polar Pca2₁ HfO2 containing Y on 18.8% of cation sites together with compensating O-site vacancies on 4.69% of O sites, stress-free, one quasi-random Hf26Y6O61 cell; r²SCAN (remark: not checked against measurements; the polar phase is strongly distorted); mean optical dielectric constant: 4.51
OH-terminated amorphous SiO2 (4.1 OH nm⁻²), RuO4 adsorbed on a full inhibitor layer of octylphosphonic acid (bound by OctPO3H2 + OH* → PC8H18O3* + H2O; 4.1 per nm²), less one molecule per cell,, 1.45 nm² cell; transition-state theory on rev-vdW-DF2//r2SCAN+rVV10 (remark: not checked against measurements; one patch of a glass that a learned potential made; the reference layer relaxed to a lower form; the slab has a lower form; with estimated vibrations); Arrhenius activation energy for molecular desorption (250 °C): 0.36 eV; log10 of the molecular desorption rate constant in s⁻¹ at 150 °C: 11.1; log10 of the molecular desorption rate constant in s⁻¹ at 250 °C: 11.9; log10 of the molecular desorption rate constant in s⁻¹ at 350 °C: 12.4